orthorhombic TiTaSi4 (F222), Zr incorporated on the Ti sublattice, 1 in every 6 substituted by r2SCAN meta-GGA => substitutional energy 0.21 eV
rhombohedral InAlS3 (R32) by DFT (PBEsol) => crystal density 4.061 g/cm3, mean distance to the closest neighbouring atom 2.447 Å, unit-cell edge length a 6.317 Å, lattice parameter c 16.89 Å, mean nearest-neighbour (NN) distance of sulfur for a coordination number of 2 2.435 Å